First-principles data

- Ag2HgSnTe4 (space group Pmm2): PBEsol N(E) within ~0.4 eV of E<sub>F</sub> 0.236 states/eV per atom, energy relative to the I-42m ordering 21.61 meV per atom